calcium wolframate (CaWO4) [C2/c] / HSE / calculated maximum bandgap in the neighbourhood of the Fermi energy 5.704 eV / calculated occupied-unoccupied gap 5.704 eV
plumbous iodide (PbI2) [P3m1], two-dimensional structure, 2 ML / r²SCAN / CBM depth below vacuum 3.68 eV
Cd4ZnSeTe4 [I-4m2], (100) surface, 6.7 Å film / r²SCAN / surface energy σ 0.31 J/m^2
VSn2TaSe8 [P2/m] / r2SCAN+D3(BJ) / formation enthalpy -0.60 eV atom⁻¹
MgPd3O6 [Cmmm], point defect Va_O^× (3-fold site), 40-atom supercell / r²SCAN / average nearest-neighbor outward relaxation at the defect site -0.142 Å / largest displacement of a host atom 0.241 Å
YCu6O8Cl [Fm-3m], point defect Zn_Cu, on 1 of 12 sublattice sites / HSE (remark: doubtful: it includes the strain energy of another functional's geometry) / substitution energy E_sub -1.83 eV
CaMg2P2O8 [P-3] / r²SCAN / atomic volume 13.4 Å³ per atom
Sn5SSe4 [C2/m], (100) surface, 6.0 Å film / HSE / CBM depth below vacuum 4.04 eV